{"formula": "PtCoSi", "sg": "P4/nmm", "xc": "PBEsol+DMFT", "largest long-lived d-shell local moment in the paramagnetic state [μB]": 0.225, "largest instantaneous d-shell moment m_inst [μB]": 1.358, "quasiparticle mass enhancement 1/Z": 1.381}
{"formula": "NbSi2", "sg": "Cmcm", "xc": "PBEsol+DMFT", "largest long-lived d-shell local moment in the paramagnetic state [μB]": 0.078, "largest instantaneous d-shell moment m_inst [μB]": 1.706, "quasiparticle mass enhancement 1/Z": 1.059}